DFT results

A (100)-oriented surface of Tl4S3 (P2_1/c) (outermost layer S, subsurface 2 Tl, from the bulk band edges) was studied in HSE06, where its electron affinity equals 3.16 eV. Within HSE06, a (001)-oriented surface of C12H8CoN2O6 (C2/c) (outermost layer 3 O, subsurface C, from the bulk band edges) is found to have an electron affinity of 5.31 eV. Within r2SCAN, a (001)-oriented surface of Bi2PdO4 (P4/ncc) (outermost layer PdO4, subsurface 4 Bi, from the bulk band edges) is found to have an electron affinity of 3.90 eV. A (100)-oriented surface of Ba3MgGeN4 (Pnna) (outermost layer 2 Ba, subsurface 2 N and 2 N, from the bulk band edges) was studied in HSE06 (remark: The ionisation energy lies outside the usual range, so it may be wrong), where its electron affinity equals -0.79 eV. The (110) surface of LiSr3IrO6 (C2/c) (ending in O over LiSr, from the bulk band edges) was studied in HSE06, where its electron affinity equals 3.34 eV. Within HSE06, the (001) surface of Bi3NbO7 (P-1) (ending in half a plane of Bi over O, from the bulk band edges) is found to have an electron affinity of 3.69 eV. Within HSE06, a (001)-oriented surface of Ba8AgBi5 (I-4) (outermost layer a half-occupied layer of Ag, subsurface 2 Ba, from the bulk band edges) is found to have an electron affinity of 2.09 eV. A (100)-oriented surface of melilite Sr2CoSi2O7 (outermost layer O, subsurface Sr, from the bulk band edges) was studied in HSE06, where its electron affinity equals 1.92 eV. A (100)-oriented surface of ordered Hg0.25Zn0.75Se (Pmn2_1) (outermost layer Se, subsurface 2 Zn, from the bulk band edges) was studied in HSE06, where its electron affinity equals 4.40 eV. A (110)-oriented surface of Lu3Al5O12 (Ia-3d) (outermost layer a half-occupied layer of Al, subsurface O, from the bulk band edges) was studied in r2SCAN, where its electron affinity equals 2.00 eV. Within r2SCAN+rVV10, a (011)-oriented surface of GeBr2F10 (P2_1/c) (outermost layer F (out of 3 F), subsurface F, Br, F, F, 2 F (out of 3 F) and BrF, from the bulk band edges) is found to have an electron affinity of 5.09 eV. Within r2SCAN+rVV10, a (101)-oriented surface of stannite-type Cu2CdSiTe4 (outermost layer a half-occupied layer of Cd, subsurface Te, from the bulk band edges) is found to have an electron affinity of 4.05 eV. Within HSE06, a (210)-oriented surface of rock-salt NaCl (Fm-3m) (outermost layer NaCl, subsurface NaCl, from the bulk band edges) is found to have an electron affinity of 1.06 eV. When NaCl (rock salt, Fm-3m) is measured, the electron affinity is 0.5 eV (single crystal, from lowering of Na work function at Na colloids in NaCl, photoconductivity versus photoemission threshold). A (011)-oriented surface of C14H12CdN8S2 (P-1) (outermost layer H (out of HN), subsurface H (out of CH), H, C (out of CS) and H, from the bulk band edges) was studied in r2SCAN+rVV10, where its electron affinity equals 3.68 eV. Within HSE06, a (001)-oriented surface of β-BaB4O7 (outermost layer 4 O, subsurface BaB4O3, from the bulk band edges) is found to have an electron affinity of -0.58 eV. Within r2SCAN, a (110)-oriented surface of Ag2BeSnS4 (I-42m) (outermost layer a half-occupied layer of Ag, subsurface S, from the bulk band edges) is found to have an electron affinity of 5.11 eV.